Computed values

rutile SnO2, complex formed by a substitutional nitrogen impurity at the oxygen site and a substitutional zinc impurity at the tin site, charge 0, spin 1/2, about C1 symmetry, nucleus: Sn with 6 O at 2.02 to 2.27 Å, 3.12 Å from the atom with the most spin; HSE06 (remark: the isotropic part lacks core polarization); isotropic component of the tin-119 hyperfine tensor: -195 MHz; ¹¹⁹Sn dipolar hyperfine coupling T (A∥ = a_iso + 2T): -16.2 MHz
beta-Ga2O3 [No. 12], complex formed by a substitutional magnesium impurity at the gallium site and a substitutional tin impurity at the gallium site, charge +1, spin 1/2, on the Ga site with 6 O at a mean 2.00 Å and the Ga site with 6 O at a mean 2.00 Å, about C1 symmetry, nucleus: Sn with 6 O at 1.99 to 2.11 Å, part of the defect, 4.82 Å from the atom with the most spin; r²SCAN on HSE06 geometries (remark: the isotropic part lacks core polarization); isotropic component of the tin-119 hyperfine tensor: 4.15 MHz; ¹¹⁹Sn dipolar hyperfine coupling T (A∥ = a_iso + 2T): -0.18 MHz